Task: estimate the r2SCAN result for MgAu5 in C2/m (remark: metallic, and in good metals electrons carry most of the heat).
Answer: K/μ 5.54, longitudinal sound velocity 3.24 km/s, speed of sound (transverse waves) 1.23 km/s, mean acoustic wave velocity 1.40 km/s, characteristic Debye temperature Θ 161 K and minimum phonon thermal conductivity 0.47 W/(m·K)